Computed values

r²SCAN + T-matrix and Boltzmann transport gives Sr on Al's site in α-Al2O3 [R-3c] (charge -1, Sr relaxed off the site, no free-carrier scattering, 1e20 defects/cm³, averaged over directions) (remark: this method missed its lab check on dopants that give free carriers; the defect's scattering is probably a little low) a LTC at 300 K with the defect modelled solely by changes in interatomic force constants of 31.6 W/(m K). B3LYP-D4/C-PCM with no outer waters predicts that the aqueous species In(HO₂)₂(H₂O)₅⁺ (capped octahedral, singlet, ligand bound by 2 O, protonated at O ×2; ligand, in any protonation state: peroxide) has a length of the indium–oxygen bond to the ligand of 2.134 Å, a minimum In–O(H2O) bond distance of 2.268 Å and a max. indium–water bond length r(In–Ow) of 2.467 Å.